DFT results

monoclinic In₅Al₂NP₆ in Cm, No. 8 was studied in GFN1-xTB (tight binding), where its B0 equals 70 GPa.

Within HISS, F on the O site (F_O) in rhombohedral Sr₂ScRuO₆ in R3̄, No. 148 (1/18 substitution) (remark: not the ground state; doubtful: the cell isn't fully relaxed) is found to have a calculated largest Eg near the Fermi energy of 2.097 eV, a calculated HOMO-LUMO energy gap ΔEHL of 2.097 eV, a net magnetic moment of the simulation cell (spin only) of 8 μ_B and a max. atomic spin moment ms of 1.928 μ_B.

Within r2SCAN, tetragonal Mg₂Pd₃Zn(110) surface in P4/mmm, No. 123 (4.2 Å thick film) is found to have a mean nearest-neighbour (NN) spacing of 2.658 Å, a z_max − z_min of the slab's atomic positions of 2.403 Å and a shortest interatomic distance of 2.601 Å.

Within BEEF-vdW, Ta on the Hf site (Ta_Hf) in trigonal Ba₃Hf₂ZrO₉ in P3̄m1, No. 164 (1/6 substitution) (remark: doubtful: it includes the strain energy of another functional's geometry) is found to have a substitution energy of 2.96 eV.

Within HISS, tetragonal Hf₂PdCu₂(101) surface in P4/mbm, No. 127 (12.3 Å thick film) is found to have a D(E) averaged from about 0.2 eV below to about 0.2 eV above EF of 0.579 states/eV per atom.

Within PET-OMat-S (machine-learned potential), tetragonal Mg₄ZnGa(110) surface in P4/mmm, No. 123 (11.5 Å thick film) is found to have an E_surf of 0.60 J m-2.

Within vdW-DF2, neutral H in an interstitial position (Hᵢ) in orthorhombic ScCoSn₄ in Fmmm, No. 69 (24-atom supercell, referenced to the pure elements) (remark: doubtful: it includes the strain energy of another functional's geometry) is found to have an E_f of 0.41 eV.

Within rev-vdW-DF2, orthorhombic Pt₂B in Fddd, No. 70 is found to have a D(E) averaged from about 0.4 eV below to about 0.4 eV above EF of 0.310 states/eV per atom.

orthorhombic Co₂NiPt₂ in Amm2, No. 38 was studied in PBEsol (remark: doubtful: it relaxed to a cell whose proportions differ from the given one's by over 8%), where its heat of formation equals -0.05 eV atom⁻¹.

monoclinic Sr₂SbSnP(010) surface in P2₁/m, No. 11 (4.4 Å thick film) was studied in optB88-vdW (remark: doubtful: it includes the strain energy of another functional's geometry), where its E_surf equals 0.59 J m-2.

Co4Ni in I4/m was studied in EAM (force field), where its mean atomic volume equals 11.1 A^3/atom.

A neutral Hf-site vacancy (V_Hf) (site 2 of 3) in trigonal Hf₂Se₃ in P3̄1c, No. 163 (40-site supercell, μ_Hf at the Hf-rich limit) was studied in vdW-DF-C09 (remark: doubtful: it includes the strain energy of another functional's geometry), where its E_f equals 0.46 eV.

A neutral Pm-site vacancy (V_Pm) in hexagonal promethium(III) oxide (30-site supercell, μ_Pm at the Pm-rich limit) was studied in PBEsol, where its E_f equals 12.91 eV.

Within r2SCAN, SnSi5CGe5 in Pmm2 is found to have a cell parameter a of 3.822 Å, a lattice parameter b of 3.848 Å and a unit-cell parameter c of 16.48 Å.

RuRh3 in I4/mmm was studied in r2SCAN, where its cell parameter a equals 3.794 Å, its unit-cell parameter c equals 7.617 Å, its calculated density equals 12.41 g/cc, its mean nearest-neighbour (NN) spacing equals 2.683 Å and its shortest interatomic distance equals 2.683 Å.

Within r2SCAN, monoclinic Mg₂Cd₂STe₃(010) surface in Cm, No. 8 (6.7 Å thick film) is found to have an E_surf of 0.37 J m-2.

Within r²SCAN+rVV10, Al on the Pt site (Al_Pt) in rhombohedral MgPt₂Zn₂Ga₂ in R3̄m, No. 166 (1/8 substitution) is found to have a substitution energy of 2.14 eV.

Within HSE06, the (11-20) surface of MgInVCl6 in P312 (6.3 Å film) is found to have a net magnetic moment μ of 0.22 μB per atom.

wurtzite cadmium(II) oxide(101̄0) surface (12.6 Å thick film) was studied in r2SCAN, where its electron affinity equals 5.18 eV.

A freestanding sheet of AsSeCl was studied in HSEsol (remark: doubtful), where its IP equals 6.17 eV.

The (010) surface of YAsSe in Pnma (7.7 Å film) was studied in vdW-DF, where its IP equals 4.90 eV.

Ca on the Sr site (Ca_Sr) (5-fold site) in hexagonal Sr₅InGa₅ in P6̄m2, No. 187 (1/15 substitution) was studied in PBEsol, where its D(E) averaged from about 0.4 eV below to about 0.4 eV above EF equals 0.551 states/eV per atom.

Within SevenNet-0 (machine-learned potential), orthorhombic Ge₃C₂ in Imm2, No. 44 is found to have a heat of formation of 0.47 eV atom⁻¹.

Within r²SCAN+D3(BJ), Cl on the Se site (Cl_Se) (next to 3 Nb) in hexagonal NbMo₃S₄Se₄ in P6̄m2, No. 187 (1/16 substitution) is found to have a D(E) averaged from about 0.4 eV below to about 0.4 eV above EF of 0.164 states/eV per atom.